Computed values

compound, space group, system, measured, method, remark, result
ordered Zr0.75Ti0.25O2, "P-43m, #215", (001) in-plane biaxial strain of +2.4%, -, HSE06+BSE, -, ground-state direct-exciton binding energy 0.586 eV; energy of the first bright exciton 4.526 eV; n_BSE(589 nm) 2.361
C3ClN, P21/m, at 3 GPa, -, HSE06+BSE, -, ground-state direct-exciton binding energy 2.086 eV; n_BSE(589 nm) 2.078
carbon dioxide-I, -, external pressure of 1.5 GPa, "CO2 (solid, Pa-3) at ambient pressure: refractive index 1.41 (at 589 nm)", G0W0+BSE, -, ground-state direct-exciton binding energy 4.383 eV; n_BSE(589 nm) 1.470
WMoZrO8, "Cm, #8", -1.5% strain applied along the [010] axis, -, G0W0+BSE, -, ground-state direct-exciton binding energy 0.840 eV; n_BSE(589 nm) 2.028
GaSCl, "Amm2, #38", "+1.5% biaxial strain in (001), no Poisson relaxation", -, HSE06+BSE, -, ground-state direct-exciton binding energy 0.931 eV; energy of the first bright exciton 3.507 eV; n_BSE(589 nm) 2.143
Zr3Sr2O8, "C2/m, #12", external pressure of 8 GPa, -, HSE06+BSE, -, ground-state direct-exciton binding energy 0.858 eV; energy of the first bright exciton 4.987 eV; n_BSE(589 nm) 2.048
Lu2Si2O7, C2/m, at 3 GPa, Lu2Si2O7 (C2/m): refractive index 1.74 (Ce-doped), HSE06+BSE, doubtful, ground-state direct-exciton binding energy 1.097 eV; energy of the first bright exciton 5.482 eV; n_BSE(589 nm) 1.845
Li6PO5I, "F-43m, #216", (001) in-plane biaxial strain of +1%, -, G0W0+BSE, -, ground-state direct-exciton binding energy 0.750 eV; energy of the first bright exciton 7.582 eV; n_BSE(589 nm) 1.758
FeNaCs2ClF5, "I4mm, #107", -, -, HSE06+BSE, -, ground-state direct-exciton binding energy 2.465 eV; energy of the first bright exciton 2.846 eV
Sr2AlNbO6, Fm-3m, -, -, HSE06+BSE, -, ground-state direct-exciton binding energy 0.749 eV; n_BSE(589 nm) 2.186
Ca2GeF8, C2/m, -, -, G0W0+BSE, -, ground-state direct-exciton binding energy 2.088 eV; energy of the first bright exciton 8.028 eV; n_BSE(589 nm) 1.481
C4H8N3O4P, P1, at 1.5 GPa, -, HSE06+BSE, -, ground-state direct-exciton binding energy 1.620 eV; energy of the first bright exciton 3.125 eV; n_BSE(589 nm) 1.878
LaNa3Cl6, "R3, #146", -, -, HSE06+BSE, doubtful, ground-state direct-exciton binding energy 2.128 eV; energy of the first bright exciton 4.886 eV; n_BSE(589 nm) 1.717
CdRb2CsF5, "Immm, #71", (100) in-plane biaxial strain of -1.5%, -, HSE06+BSE, -, ground-state direct-exciton binding energy 1.289 eV; n_BSE(589 nm) 1.554
scheelite-type yttrium orthovanadate, -, -, "YVO4 (tetragonal, I41/amd): refractive index 2.1 (single crystal, average index)", HSE06+BSE, -, ground-state direct-exciton binding energy 1.040 eV; energy of the first bright exciton 3.816 eV; n_BSE(589 nm) 2.257
C3H6N8, "P-1, #2", -, -, HSE06+BSE, -, ground-state direct-exciton binding energy 1.129 eV; energy of the first bright exciton 4.174 eV; n_BSE(589 nm) 1.920